Simulation summary

* alpha-alumina in R-3c, no. 167, Ag in an interstitial position (Ag_{i}): DFT (r2SCAN) (remark: the guest may have taken a host atom's site) shortest Ag–O bond length, q = +4 1.97 Å, shortest Ag–O bond length, q = +3 2.01 Å, shortest Ag–O bond length, q = +2 2.02 Å, shortest Ag–O bond length, q = +1 2.04 Å
* the reaction AlFI* → AlF* + I* on Al/Ir-terminated IrAl(110): harmonic transition-state theory on optB88-vdW//rev-vdW-DF2 (remark: the same calculation in rev-vdW-DF2 missed its lab check on barriers; DFT didn't follow the whole path) log10(k_f/s⁻¹) at 200 °C 10.3, log10(k_f/s⁻¹) at 300 °C 10.7, log10(k_f/s⁻¹) at 400 °C 10.9, log10 of the site-normalized backward rate constant in s⁻¹ at unit coverages, 300 °C 7.1
* a free-standing (001) film of 6 cation layers cut from polar orthorhombic (Pca21) ZrO2, polar axis c, 1×2 cell, with 1 × (OH⁻ added on the positive face and H⁺ added on the negative face) per 53 Å² cell: r2SCAN+rVV10 (remark: not checked against measurements) avg. bond length (cation layer no. 1 from the +P surface) 2.088 Å, avg. bond length (cation layer no. 2 from the +P surface) 2.143 Å, avg. bond length (cation layer no. 3 from the +P surface) 2.137 Å, avg. bond length (cation layer no. 4 from the +P surface) 2.155 Å, avg. bond length (cation layer no. 5 from the +P surface) 2.155 Å, avg. bond length (cation layer no. 6 from the +P surface) 2.073 Å
* rutile germanium dioxide in P4_2/mnm, no. 136, interstitial N diffusion, path: the lowest for long-range travel, charge +1: DFT (r2SCAN) (remark: not checked against measurements) migration barrier E_m 0.86 eV, migration volume (positive if pressure raises the barrier) -0.3 Å^3, rate of change of the diffusion barrier with equibiaxial tensile strain in the (001) plane -52 meV/%, lowest (signed) strain coefficient of the migration energy among orientations, under uniaxial tension along [100] -54 meV/%, max. dE_m/dε over orientations (uniaxial stress ∥ [100], tensile ε > 0) 27 meV/%
* bare Pt(111), reaction Hf(NMe2)4 → C8H23HfN4* + H* (by C-H scission; Hf(NMe2)4 = tetrakis(dimethylamido)hafnium) at a full inhibitor layer of butanethiol (bound by BuSH → C4H9S* + ½ H2; 5.4 per nm²), 1.67 nm² cell, gas at 10 Pa: transition-state theory on optB88-vdW//r2SCAN+rVV10 (remark: not checked against measurements; a higher saddle may lie on the way; a product has no bond to the surface, and might desorb; a surface atom is drawn up, over an unknown barrier; an unconfirmed saddle; with estimated vibrations) log10(k_−1/s⁻¹) for the reverse step at 250 °C 7.6
* gaseous GaMe3(NMe3), name: trimethyl(trimethylamine)gallium: binary-encounter-Bethe (BEB) theory on Hartree-Fock orbitals with an ωB97M-V threshold (remark: not checked against measurements) total cross section for ionization by electron impact at 70 eV 22.7 Å², total cross section for ionization by electron impact at 100 eV 22.1 Å², total cross section for ionization by electron impact at 200 eV 17.7 Å², total cross section for ionization by electron impact at 500 eV 10.5 Å², total cross section for ionization by electron impact at 1000 eV 6.46 Å²
* MoCl5/α-cristobalite SiO2(101), surface groups: 2.4 OSiMe3 nm⁻² + 2.4 OH nm⁻², 0.61 intact molecules per nm²: r2SCAN+rVV10 (remark: distant slab atoms move, so it may depend on the cell's size; one of several forms of this termination) substrate deformation energy E_def,sub 0.72 eV, deformation energy of the adsorbate 0.40 eV, interaction energy between the deformed adsorbate and the deformed surface -1.93 eV, nonlocal correlation contribution to the adsorption energy (dispersion) -0.77 eV, change in zero-point energy upon adsorption 0.03 eV, highest harmonic wavenumber of the adsorbate 415 cm^-1
* NH2* adlayer on Mo–Si-terminated tetragonal MoSi2(110), surface cell area 1.25 nm²: rev-vdW-DF2 Φ at 7.2 adsorbates per nm² 2.73 eV, mean net charge per adsorbate from Bader analysis, coverage 7.2 per nm² -0.70 e, Φ at 8.8 adsorbates per nm² 2.79 eV, mean net charge per adsorbate from Bader analysis, coverage 8.8 per nm² -0.68 e
* the reaction SiBrI2* → SiBrI* + I* on Si/Ti-terminated C54-TiSi2(131) (axes a < b < c): RPBE//rev-vdW-DF2 activation energy (E_a) relative to the adsorbed reactant state 0.04 eV
* SiHBr3···Al(CH3)2Br product complex formed by gas-phase ligand exchange between SiBr4 and AlH(CH3)2, singlet spin state: ωB97X-D3(BJ) Si-Br bond length (bond that breaks during the reaction) 3.62 Å, Mayer bond index of the Si-Br bond that the reaction cleaves 0.05, Al-H bond length (bond that breaks during the reaction) 3.39 Å, Mayer bond index of the Al-H bond that the reaction cleaves 0.00, distance between the Si and H atoms that become bonded in the reaction 1.46 Å, Si-H MBO (bond formed on reaction) 0.93
* wurtzite AlN containing 16.7 at.% gadolinium relative to total cations, (0001)-oriented film at -2% biaxial strain, single Al40Gd8N48 special quasirandom structure, monodomain: DFT (LDA) (remark: the same calculation in r2SCAN+rVV10 missed its lab check) effective piezoelectric coefficient d33,f of a clamped film along the film normal 4.04 pm/V
* Ir(C2H4)F5(ads) → IrF5(ads) + C2H4(ads) on Ir(111): optB88-vdW//rev-vdW-DF2 (remark: this method puts whole depositions too far uphill) reaction energy with each species adsorbed separately -0.14 eV
* decomposition of surface-bound Ni(CH2CHCH2) to Ni* and CH2CHCH2* on Si-terminated NiSi2 (111): r2SCAN+rVV10//rev-vdW-DF2 (remark: this method puts whole depositions too far uphill) reaction energy with each species adsorbed separately 0.30 eV
* 4-formula-unit SrTiO3 perovskite supercell with 3 Ba substituted for Sr, lowest arrangement found, (001) film at +2% biaxial strain, space group Pmm2, pseudocubic axes a ≤ b: r2SCAN+rVV10 (remark: not checked against measurements; for one orientation of the dopants; omits the quantum motion that keeps real SrTiO3 non-polar; includes local shifts around the defects) mean polar displacement Δ_Ti along a 0.150 Å, polar displacement parallel to b averaged over titanium sites 0.150 Å, average polar displacement of Ti along c 0.000 Å
* In-Zn-O in the amorphous phase (In:Zn at. ratio 1:1), In atom (bonded to 5 O; 3.75 Å from the defect) at an O vacancy (charge +2; the missing O was bonded to 2 In and 2 Zn; nearest metals Zn at 2.1 Å, In at 2.3 Å, In at 2.5 Å, Zn at 3.0 Å and Zn at 3.1 Å): HSE06 on r2SCAN geometries (remark: such values missed their lab check, which had only other elements; a learned potential made the glass) quadrupole coupling constant C_Q of ¹¹⁵In -106 MHz
* clean Ru(0001) surface versus an a-SiO2 surface with 4.1 OH groups per nm², initial uptake of RuO4 after the inhibitor C6H6 (100 Pa; a layer with a one-molecule gap in each cell wherever it stays), partial pressure of the precursor: 10 Pa: transition-state theory on rev-vdW-DF2//r2SCAN+rVV10 (no better than guessing on published processes) (remark: this method missed its lab check on sticking probabilities; first steps on ideal surfaces, not a film's selectivity; one patch of a glass that a learned potential made; the limits are for a further step that takes 1 s or no time; the slab has a lower form; this approach missed its lab check on selectivity; uptake on Ru(0001) may be too high) lower bound on log10 of the ratio of uptake rates, Ru(0001) to SiO2, at 150 °C 12.2, log10(uptake rate on Ru(0001) / uptake rate on SiO2) at 150 °C, upper limit 24.7